DFT results

Within LDA, AlBN2 (Pm) (+1% uniaxial strain along [100]) is found to have a uniaxial stress, positive in tension of 1.443 GPa.

LaRa₂SbO₆ (R-3) (-0.75% uniaxial strain parallel to [11-20]) was studied in r²SCAN, where its uniaxial stress, positive in tension equals -1.152 GPa.

Ba2LaTaO6 (R-3) (+2.4% uniaxial strain along [1-100], other dimensions held) was studied in r²SCAN, where its uniaxial stress, positive in tension equals 4.644 GPa.

Within HSE, NiCo₄Sc₅ (P4/mmm) (+0.8% uniaxial strain parallel to [100]) is found to have a uniaxial stress, positive in tension of 1.232 GPa.

N (C2/c) (+2% strain along [001], no Poisson relaxation) was studied in PBEsol+D3 (remark: doubtful: it relaxed to a cell whose proportions differ from the given one's by over 8%), where its uniaxial stress, positive in tension equals 0.278 GPa.